DFT results

According to r2SCAN+rVV10 with HSE06 band edges, the Ag_Mo defect in rhombohedral MoS₂ (dopant-favourable growth limit, (Δμ_Ag, Δμ_Mo) = (-0.12, -2.82) eV with respect to the elements) (remark: not checked against measurements) has a ΔEf(q = +1) with the Fermi energy at the VBM of 4.27 eV, a ΔEf(q = 0) with the Fermi energy at the VBM of 4.28 eV, a ΔEf(q = -1) with the Fermi energy at the VBM of 4.86 eV and an E_form (EF at midgap) of 4.15 eV.

At the HSE06 on r2SCAN geometries level, an O atom (bonded to 4 In; 2.74 Å from the defect) at an O vacancy (charge +2; the missing O was bonded to 3 In; nearest metals In at 2.0 Å, In at 2.5 Å, In at 3.4 Å, In at 3.5 Å and In at 3.7 Å) in amorphous indium zinc oxide with an atomic In:Zn ratio of 2:1 (remark: such values missed their lab check; a learned potential made the glass) shows a C_Q(¹⁷O) of 1.67 MHz.